Task: estimate the LAK on r2SCAN geometries result for a Ga atom (bonded to 5 O; 3.38 Å from the defect) at an O vacancy holding one H (charge -1; as H on metal; the missing O was bonded to 1 In and 2 Ga; nearest metals Ga at 1.4 Å, Ga at 1.6 Å, In at 2.4 Å, Ga at 2.8 Å and Ga at 3.4 Å) in amorphous oxide of In and Ga in the atomic ratio 1:5 (remark: such values missed their lab check; a learned potential made the glass; metals trap two of the electrons, and in HSE06 such forms are almost never as stable as charge +1).
Answer: ⁷¹Ga QCC (C_Q) -16.6 MHz

Q: What does harmonic transition-state theory on optB88-vdW//rev-vdW-DF2 give for the reaction CO2* → CO* + O* on Ru(10-15) precovered with 8.9 CO per nm² (1.35 nm² cell) (remark: the same calculation in rev-vdW-DF2 missed its lab check on clean surfaces' barriers; the layer rearranges into a higher form than its reference, and a lower one may exist; the search may have missed a lower arrangement of the layer; any barrier to entering the layer is left out)?
A: The log10 γ (reaction probability per gas-phase collision with the surface, no blocking by the layer, 300 °C) is -6.5.

Task: estimate the LAK on r2SCAN geometries result for an O atom (bonded to 1 Ga and 2 Zn at 1.80 to 2.02 Å) in amorphous Ga-Zn oxide (Ga:Zn = 2:1) (defect-free, quenched sample 4) (remark: such values missed their lab check; a learned potential made the glass; the sign means little, as η is near 1).
Answer: C_Q (e²qQ/h) of ¹⁷O -2.96 MHz

Task: estimate the r²SCAN result for vanadium (V, which isn't a vacancy) on Ti's site in anatase TiO2 (I41/amd) (net spin 1 μB at charge 0 and 2 μB at charge -1) (remark: the host also self-traps holes; such energies were too low in their lab check).
Answer: vertical transition energy for radiative hole capture, initial charge state -1 1.79 eV

Task: estimate the PBEsol ΔSCF on r2SCAN+rVV10 geometries result for an N atom (bonded to 2 C and W, and to Mg of the surface; one of 2 alike) of intact adsorbed W(NtBu)2(NMe2)2 on bare, unpassivated (100) MgO (adsorbed at a surface density of 0.57 × 10¹⁴ per cm²) (remark: not checked against measurements).
Answer: ΔBE N 1s (ref. N bonded to 2 C and W in gaseous W(NtBu)2(NMe2)2) -0.93 eV

Q: What does r2SCAN on r2SCAN+rVV10 geometries give for a C atom (bonded to H, 2 C and Hf; one of 8 alike) of intact adsorbed Hf(MeCp)2Me(OMe) on monoclinic ZrO$_2$($\bar{1}$11) hydroxylated to 4.5 bridged OH groups/nm² (adsorbed at a surface density of 0.75 × 10¹⁴ per cm²)?
A: The atoms-in-molecules (AIM) charge on C in the ground state is -0.21 e, the net Bader charge of the core-ionized carbon atom, core-hole charge included is -1.28 e, the increase in the adsorbate's Bader electron population with the core hole (an overestimate of the charge transfer) is 0.12 and the full span of initial-state C 1s XPS shifts within the set of like atoms (highest − lowest) is 0.43 eV.

Task: estimate the r2SCAN on HSE06 geometries result for a fluorine dopant on an oxygen site next to a nitrogen dopant on an oxygen site (F$_\text{O}$–N$_\text{O}$) in alpha-Al$_2$O$_3$ (No. 167) (charge +1, spin 1/2, about C1 symmetry, nucleus: Al with 4 O at 1.78 to 1.94 Å and 1 N at 1.88 Å, 1.88 Å from the atom with the most spin) (remark: the isotropic part lacks core polarization).
Answer: isotropic hyperfine parameter a for ²⁷Al -30.5 MHz and axial part b of the aluminum-27 hyperfine interaction (A∥ = A$_{iso}$ + 2b) 1.15 MHz

Q: What does HSE06 give for phosphorus interstitial migration in cubic Sc$_2$O$_3$ (path: the lowest for long-range travel, charge -1) (remark: a rival form or path lies close; not checked against measurements)?
A: The volume of migration, defined as +∂E$_m$/∂p is 2.3 Å^3, the strain derivative of the migration barrier for biaxial strain in the (001) plane (tensile positive), minimum over orientations is -81 meV/%, the dE_m/dε for in-plane biaxial strain, (001) plane (ε > 0 in tension, max. over orientations) is 71 meV/%, the minimum strain derivative of the migration barrier over orientations, uniaxial stress along [110] (tensile strain positive) is -135 meV/% and the highest change in migration barrier per unit tensile strain over all orientations, uniaxial stress along [110] is 74 meV/%.